DFT results

compound	space group	functional	remark	net moment [μB per atom]
AlCo4Fe3	Im-3m, #229	PBE	-	1.77
InNaS	P4/nmm, #129	r2SCAN	-	0.00
ZnAu2Ce2Ge	Pmc21, #26	r2SCAN	-	0.36
NiO(OH) (nickel oxyhydroxide)	C2/c, #15	r2SCAN	-	0.00
MgV2H6	R-3m	r2SCAN	-	0.00
PdPbF6	R-3m, #166	HSE06	-	0.00
Mn3ClF	P3m1	r2SCAN	the magnetic order is undecided	0.99
CrNaRbO4	P63, #173	r2SCAN+rVV10	-	0.00
InTh	Cmcm, #63	PBEsol	-	0.00
AgCs2PS4	P21/m, #11	r2SCAN+rVV10	-	0.00
LaMnO3 (lanthanum manganite)	R-3c, #167	PBE	-	0.80
MnBeSiO4	P21, #4	r2SCAN+U	-	0.00
Ti2Sr2BaN5	I4/mmm, #139	r2SCAN	-	0.09
CuPt2Mn3Sb3	Imm2, #44	r2SCAN	-	1.46
CoB2O3F2	Cmc21, #36	r2SCAN+rVV10	-	0.00
Os2LaP2	I4/mmm, #139	PBE	-	0.00